{"formula": "rhombohedral CsCrTe2", "sg": "No. 160", "case": "under biaxial strain of +0.5% in the (0001) plane", "xc": "r²SCAN", "cell volume per atom [Å³ per atom]": 33.2}